Computed values

amorphous indium gallium zinc oxide with an atomic ratio of In:Ga:Zn = 1:1:2, Zn atom (bonded to 4 O; 3.58 Å from the defect) at an O vacancy holding one H (charge +1; as H on metal; the missing O was bonded to 1 In, 1 Ga and 2 Zn; nearest metals Zn at 1.6 Å, In at 2.0 Å, Ga at 2.5 Å, Zn at 3.1 Å and Zn at 3.3 Å) by r2SCAN meta-GGA (remark: not checked against measurements; a learned potential made the glass; includes a lasting rearrangement of the glass; without the cell's charged background, about 0.2 eV higher per unit of positive charge; with the core hole its sign may differ) → initial-state Zn 1s core-level binding energy shift relative to the Zn average in the defect-free film -0.28 eV, initial-state Zn 1s core-level binding energy shift relative to the same atom in the defect-free structure 0.25 eV
bare Ru(0001), MoCl5 adsorbed on a full inhibitor layer of ethanol (bound by EtOH → C2H5O* + ½ H2; 5.7 per nm²), 1.57 nm² cell, gas at 10 Pa by transition-state theory on optB88-vdW//r2SCAN+rVV10 (remark: not checked against measurements; it binds more strongly between the inhibitors; the adsorbed precursor is ionized, so this holds only at about one per cell; with estimated vibrations) → log10(θ) at adsorption-desorption equilibrium for the intact molecule, 400 °C, reactions ignored -1.4